DFT results

crystal & symmetry & method & first-step mass gain due to Mg uptake [%] \\
\hline
Sc6Al2O & Fm-3m & r2SCAN meta-GGA & 14.3 \\
BOSc2 & P-3m1, trigonal & r2SCAN meta-GGA & 7.4 \\
BHf2Sb & P63/mmc, hexagonal & r2SCAN meta-GGA & 3.5 \\
BeIr2Mg2 & P4/mbm, tetragonal & r2SCAN meta-GGA & 8.2 \\
Ho2PtRu & Fm-3m, cubic & r2SCAN meta-GGA & 1.9 \\
Ti2ReN & R-3m & r2SCAN meta-GGA & 24.6 \\
HoZrPt & P-62m & r2SCAN meta-GGA & 5.4 \\
Hf6RuSb2 & P-62m, hexagonal & r2SCAN meta-GGA & 0.9 \\
ScNbBC & Cmcm & r2SCAN meta-GGA & 56.7 \\
Y2Hf2Cu2O & I4/mmm & r2SCAN meta-GGA & 1.3 \\
CaTe8Y6 & Fm-3m, cubic & r2SCAN+rVV10 & 3.0 \\
Zr6Hg2O & Fm-3m & r2SCAN meta-GGA & 2.5 \\
MgNZr3 & P3m1, trigonal & r2SCAN meta-GGA & 109.1 \\